Calculated properties

La2V2O7 (Fd-3m) by DFT (PBEsol) -> average volume per atom 12.3 A^3/atom
LiNb2O5 (Pnma) by DFT (PBEsol) -> enthalpy of formation -2.55 eV/atom
W2C (P-31m) by revTPSS -> N(E) within ~0.2 eV of EF 0.557 states/eV per atom
Ga3P2As (Imm2), -2.4% [001] uniaxial strain by DFT (PBE) -> me* 0.07 m₀
perovskite LaVO3 (Pnma), +1% equibiaxial strain in (001), other strain components zero by DFT (PBE) -> magnetic moment 0.40 μ_B/atom
CaZrNi4Ge4 (C2/m) by DFT (PBEsol) -> minimum distance from Ge to its nearest neighbors 2.284 angstrom, maximum first-shell bond length around germanium 2.462 angstrom
Li4InVO6 (Cm), -1% biaxial strain parallel to (001) by DFT (PBEsol) -> strain energy per atom 0.794 meV/atom, avg. in-plane stress (+ = tension) -0.930 GPa
GdRu4In2Sn4 (I-42m) by PBE+U -> largest single-site spin moment (m_max) 6.930 μ_B
Ag3Bi (Pm-3m) by DFT-LDA -> enthalpy of formation 0.09 eV/atom
c-In2O3 by DFT (PBE) (remark: doubtful) -> hole effective mass (harmonic mean over directions) 8.548 m₀
S (P3221) by PBE+D3(BJ) -> me* 1.29 m₀
MgZn4O5 (R3m), +1% biaxial strain in the (0001) plane, other dimensions held by DFT (PBEsol) -> average nearest-neighbor distance 1.980 angstrom, minimum distance from Zn to its nearest neighbors 1.978 angstrom, maximum first-shell bond length around zinc 1.991 angstrom
CoNi2GeAl2 (P4mm), +1.2% uniaxial strain along [110] by DFT (PBE) -> average volume per atom 12.3 A^3/atom
TiVCN (R3m), cell parameters taken from TiNbCN by r2SCAN+rVV10 -> N(E) within ~0.2 eV of EF 0.478 states/eV per atom, average vF 3.832 10⁵ m/s
Hf4SSe6Te (P3m1) by PBE+D3(BJ) -> N(E) within ~0.4 eV of EF 0.138 states/eV per atom
NbW (Cmmm) by DFT (PBE) -> mass density 13.58 g/cm³, average nearest-neighbor distance 2.799 angstrom, cell length a 3.229 angstrom, unit-cell parameter b 4.573 angstrom, c lattice constant 4.586 angstrom, ⟨d⟩ from the Nb site to its 8 NNs 2.801 angstrom